First-principles data

Crystal  Space group  Method  Magnetic moment [μB/atom]
BeHgSi<sub>2</sub>As<sub>4</sub>  #82  DFT-r2SCAN  0.00
SrSc<sub>2</sub>Te<sub>4</sub>  #62  DFT-r2SCAN  0.00
monazite-type SrCrO<sub>4</sub>  -  r2SCANh  0.00
rock-salt ZrC  -  DFT-r2SCAN  0.00
Al2GeO5  I41/amd  DFT-r2SCAN  0.00
TaZn<sub>2</sub>Al  #123  DFT-r2SCAN  0.00
Lu2Si2O7  C2/m  DFT-r2SCAN  0.00
Mg<sub>2</sub>VO<sub>3</sub>  #139  r2SCAN+U  0.00